First-principles data

At the r²SCAN level, PbTeO3 (space group C2/c) shows an E_form of -1.21 eV per atom.
At the r²SCAN+rVV10 level, monoclinic Ba4AsI5 (space group C2/m) shows an E_form of -1.91 eV per atom.
At the r²SCAN level, orthorhombic Ca6Pd5Cu (space group Immm) shows an E_form of -0.56 eV per atom.
According to r²SCAN, monoclinic Tl2Cu3RuF12 (space group C2/m) has an E_form of -1.93 eV per atom.
At the r²SCAN level, tetragonal Ca5Pt2In (space group I4/mcm) shows an E_form of -0.79 eV per atom.
At the r²SCAN level, tetragonal Sc4Ge2Sb (space group I-42d) shows an E_form of -0.94 eV per atom.
At the r²SCAN level, tetragonal Nb2Pd9Ga (space group P4/mmm) shows an E_form of -0.43 eV per atom.
At the r²SCAN level, BaRh4S8 (space group C2/m) shows an E_form of -0.90 eV per atom.
At the r²SCAN level, orthorhombic Fe3Co3Ga2 (space group Pmmm) shows an E_form of -0.16 eV per atom.
At the r²SCAN level, triclinic Cd3(BO3)2 (cadmium orthoborate) (space group P-1) shows an E_form of -1.92 eV per atom.
At the r²SCAN level, Ca2MnPd4Ge3 (space group P-4m2) shows an E_form of -0.68 eV per atom.
According to r²SCAN, monoclinic BaZnIn (space group C2/m) has an E_form of -0.41 eV per atom.
According to r²SCAN, rhombohedral LaPd2Ga (space group R-3m) has an E_form of -0.86 eV per atom.
At the r²SCAN level, orthorhombic Sc6Co5Ni (space group Cmmm) shows an E_form of -0.33 eV per atom.
At the r²SCAN level, tetragonal HfTi2Pd2 (space group I4/mmm) shows an E_form of -0.51 eV per atom.
According to r²SCAN, tetragonal Sc4NiAu3 (space group P4/mmm) has an E_form of -0.75 eV per atom.